Simulation summary

crystal	space group	system	method	remark	log10 of the diffusivity in m²/s (100 °C)	log10 of the diffusivity in m²/s (400 °C)	log10 of the diffusivity in m²/s (800 °C)	activation energy of diffusion (Arrhenius slope at 400 °C) [eV]	log10 of the diffusion prefactor D0 in m²/s (400 °C)
titanium trialuminide	I4/mmm	migration of the Ar interstitial, ground state Ar_Al with the Al atom pushed out, slow axis [001]	PBEsol + harmonic transition-state theory on rescaled r2SCAN geometries and vibrations	not checked against measurements; the lowest interstitial has a host atom off its site, which may take a high barrier to reach; in the undisturbed crystal it would dissolve less, bind to vacancies much more strongly and perhaps move faster; one saddle of the network is mostly a move of host atoms, with an assumed prefactor; most of the impurity would be trapped at vacancies, so a measured diffusivity would be lower; reaching this path from the most stable site may cost more	-25.5	-17.2	-13.4	1.37	-7.0
molybdenum hemicarbide	Pbcn	migration of the F interstitial, along [001], the fastest diffusion direction	PBEsol + harmonic transition-state theory on rescaled r2SCAN geometries and vibrations	not checked against measurements	-11.3	-9.4	-8.6	0.30	-7.2